Computed values

Q: What does PET-OMAD-S (machine-learned potential) give for Sc5SbBi4 [Immm]?
A: The softest optical mode frequency at q = 0 (negative if unstable) is 43.27 1/cm.

Q: What does r2SCAN+D3(BJ) give for 6H-cadmium(II) iodide [P3m1, No. 156]?
A: The a is 4.255 Å, the unit cell dimension c is 20.77 Å, the D_calc is 5.600 g cm⁻³ and the average distance from each atom to its closest neighbor is 2.998 Å.
When CdI2 (α (C6), P-3m1) is measured, the density is 5.67 g/cm³.